Calculated properties

The point defect Sn_V in magnesium vanadium oxide (MgV2O6) in C2/m, No. 12 (1 in 12) was studied in r2SCAN meta-GGA, where its M_tot per cell equals 1.005 μB and its largest local magnetic moment (spin contribution) equals 0.643 μB. Within DFT (PBEsol), the point defect C_P (site 2 of 2) in Al7P2As3Sb2 in R3m, No. 160 (1 in 8) (remark: doubtful: the moment doesn't fit the electron count, so bands are partly filled on this k-mesh) is found to have a M_tot per cell of 0.552 μB and a largest local magnetic moment (spin contribution) of 0.043 μB.